formula & space group & system & theory & remark & CBM effective mass [m_e] & lab value \\
\hline
orthorhombic CaHfO3 & - & +1% equibiaxial strain in (100) & DFT-PBE & - & 0.81 & - \\
gallium indium aluminum nitride (GaInAlN3) & No. 44 & lattice fixed to that of ScInAlN3 & DFT (LDA) & - & 0.27 & - \\
KI & Pm-3m & - & DFT-PBE & - & 0.30 & KI (Fm-3m): electron mass 0.536 m_e (polaron mass, low temperature, cyclotron resonance) \\
Cd4Be3SeTe6 & No. 160 & - & DFT-PBE & - & 0.13 & - \\
GaB4P5 & No. 8 & - & DFT-PBE & - & 0.31 & - \\
indium scandium oxide (InScO3) & No. 155 & - & DFT (LDA) & - & 0.35 & - \\
BaSrTi2O6 & Amm2 & - & DFT-r2SCAN & - & 0.72 & - \\
Na2TaNbO6 & P4/m & - & DFT-PBE & doubtful & 0.43 & - \\
MoSeTe & No. 187 & - & r²SCAN+D3(BJ) & - & 0.65 & - \\
InGaAl2P4 & P-4m2 & - & PW91 & doubtful & 0.20 & - \\
rhombohedral Ba2BiTaO6 & - & +0.8% equibiaxial strain in (0001) & DFT-PBEsol & - & 0.49 & - \\
ordered YSc2.5Al0.5N4 & No. 21 & - & SCAN & - & 0.26 & - \\
ordered Hf0.5Ti0.5O2 & No. 7 & - & DFT-r2SCAN & - & 1.94 & - \\
lithium beryllium arsenide (LiBeAs) & No. 129 & uniaxial [100] strain of +2% & GLLB-SC & - & 0.34 & - \\
NaMgBO3 & No. 15 & uniaxial [100] strain of -1% & GLLB-SC & - & 0.53 & - \\
Sc2Ge2Se5 & No. 164 & - & DFT (LDA) & - & 0.24 & - \\
Sb2FeGaO6 & No. 146 & under biaxial strain of -3% in the (0001) plane, other dimensions fixed & DFT-PBE & doubtful & 9.13 & - \\
ordered Cd0.5Zn0.5Te & No. 115 & uniaxial [001] strain of +1.6% & MS2 & - & 0.09 & - \\
ordered PbS0.25Se0.25Te0.5 & No. 6 & - & rev-vdW-DF2 & - & 0.15 & - \\
HfTi2SiO8 & Pmmm & - & DFT-PBEsol & - & 0.89 & - \\
ordered Al0.5Ga1.5O3 & No. 146 & -1% equibiaxial strain in (0001) & PBE+D3 & - & 0.27 & - \\
ordered InGa0.5Al0.5O3 & No. 146 & - & MS2 & - & 0.23 & - \\
Rb2KAlF6 & Fm-3m & - & DFT-r2SCAN & - & 0.50 & - \\
ordered Sn0.5GeSi1.5N4 & No. 6 & - & DFT-PBE & - & 0.37 & - \\